Computed values

compound; space group; system; method; remark; hole-capture cross section of the 0 charge state at 300 K, direct multiphonon process [cm²]
α-quartz SiO2; P3221, No. 154; P_{Si}–C_{O} complex, M_tot = 2 μ_B at q = +1, M_tot = 1 μ_B at q = 0; HISS + one-dimensional multiphonon theory with HSE06 coupling; such values missed their lab check badly, and real capture can be far faster; 1.7e-24